Computed values

| Formula | Space group | Case | Method | Remark | Result |
|---|---|---|---|---|---|
| IGZO | P2/m | Va_In center, Ga and Zn ordered in rows, charge -3, on the In site with 6 O at 2.15 to 2.21 Å, atom: In with 6 O at 2.06 to 2.32 Å, 3.2 Å from the defect | r²SCAN ΔSCF | such values missed their lab check, which had only other elements | In 3d BE shift referenced to the same crystallographic site in the pristine host -1.21 eV; In 3d XPS chemical shift vs. the mean of all indium sites in the defect-free crystal -1.23 eV; In 3d initial-state CLS vs. the equivalent site in defect-free bulk -1.22 eV; final-state term of the In 3d CLS (referenced to the equivalent site in the defect-free bulk) 0.01 eV |
| antimony cluster (n = 5) on a monolayer WSe2 support | - | energetically preferred flat adsorption geometry | r²SCAN+rVV10 | - | r_min(Sb-Sb) within the cluster 2.67 Å; shortest distance to a surface Se atom 3.60 Å; sum of the Bader charges of the cluster atoms 0.09 e; Hirshfeld-partitioned net spin moment on the supported cluster 0.9 μ_B; cluster adhesion energy referenced to the unrelaxed gas-phase cluster in its supported shape (positive means bound) 0.91 eV |
| gas-phase dissociation SnMe3Cl → SnMe3 + Cl | - | - | r²SCAN-D4//ωB97X-D3(BJ) | not checked against measurements | 0 K bond dissociation energy 4.22 eV |
| bare Rh(111) | - | surface Rh atom (bonded to 9 Rh, and to C of the adsorbate; level with the adsorbate-free surface's top heavy atom; one of 3 alike) beside reacted ZnMe2 (split into CH3Zn (on Rh) and CH3 (on Rh)), coverage 1.01 per nm² | RPBE ΔSCF on r²SCAN+rVV10 geometries | its lab check passed, but had no case like this; other products may be lower | Rh 3d5/2 binding energy (referenced to the Fermi level, calibrated to one measured line) 306.94 eV; EB(Rh 3d5/2) − EB(substrate Rh 3d5/2) -0.28 eV |